r2SCAN+rVV10 run on monoclinic PbBiHfO4Cl (P21/c) finished: net magnetization = 0.00 μ_B/atom
r2SCAN, quasi-harmonic to first order run on hexagonal CoTe (P63/mmc) finished: direction-averaged linear expansion coefficient α_L(300 K) computed with the r2SCAN functional = 17.4 10⁻⁶/K, r2SCAN average linear TEC in the range 300–1000 K = 18.0 10⁻⁶/K, r2SCAN-calculated mean Grüneisen constant at 300 K = 1.90, thermal pressure coefficient αK_T at 300 K calculated with r²SCAN = 4.09 MPa/K